{"compound": "Sr2SnO2S2", "space_group": "C2/m", "system": "(010) surface, 7.6 Å film", "method": "PBEsol", "electron affinity (EA) [eV]": 2.80}
{"compound": "Ag4 Au4 Sn1", "space_group": "I4/mmm", "system": "neutral missing silver atom, 27-atom supercell, referenced to the pure elements", "method": "LDA", "remark": "doubtful: it includes the strain energy of another functional's geometry", "formation enthalpy [eV]": 1.04}
{"compound": "As1 Ga6 P5", "space_group": "P-4m2", "system": "selenium at the phosphorus position (site 3 of 3), site fraction 1/20", "method": "PBEsol", "substitution energy [eV]": 0.69}
{"compound": "(010)-oriented Ag2 Cr2 Mn1 S6 surface", "space_group": "C2/m", "system": "5.1 Å thick", "method": "r²SCAN", "remark": "doubtful: the run may have ended in a false, metastable or unconverged electronic or spin state", "electron affinity (EA) [eV]": 5.03}
{"compound": "(100)-oriented Ga2 Rh2 Sr1 surface", "space_group": "I4/mmm", "system": "4.3 Å thick", "method": "SOGGA", "remark": "doubtful", "DOS near EF (about ±0.2 eV) [states/eV per atom]": 0.521}
{"compound": "Sc5 Sn3", "space_group": "P63/mcm", "system": "neutral missing scandium atom (15-fold site), 32-atom cell, Sn-rich growth conditions", "method": "r2SCAN+SOC", "formation enthalpy [eV]": 1.70}
{"compound": "In1 Ni3", "space_group": "P63/mmc", "system": "gold at the nickel position, site fraction 1/18", "method": "r2SCAN+rVV10", "remark": "doubtful: it includes the strain energy of another functional's geometry", "substitution energy [eV]": 0.20}
{"compound": "ordered PbS0.75Se0.25", "space_group": "R-3m", "system": "gallium at the lead position (next to 6 S), site fraction 1/16", "method": "HSE06", "calculated max. energy gap near EF [eV]": 0.651, "calculated HOMO-LUMO energy gap ΔEHL [eV]": 0.000}
{"compound": "C5 Mo2 Si3", "space_group": "Imm2", "method": "HSE12s", "DOS near EF (about ±0.2 eV) [states/eV per atom]": 0.178}
{"compound": "(110)-oriented Fe4 Hf5 Zn1 surface", "space_group": "P4/mmm", "system": "8.8 Å thick", "method": "CHGNet 0.3.0 (machine-learned potential)", "surface formation energy [J m-2]": 1.11}
{"compound": "InAl2P2Sb", "space_group": "I-4m2", "system": "(100) surface, 8.2 Å film", "method": "LAK", "ionization energy [eV]": 5.16}
{"compound": "Ba3Au4", "space_group": "R-3", "method": "rev-vdW-DF2", "DOS near EF (about ±0.4 eV) [states/eV per atom]": 0.530}